Simulation summary

HfScSb (P4/nmm, tetragonal) | HSEsol+SOC | calculated E_gap: 0.00 eV
Ga2Al4AsSb5 (P3m1) | PBEsol | Θ_D (elastic): 282.8 K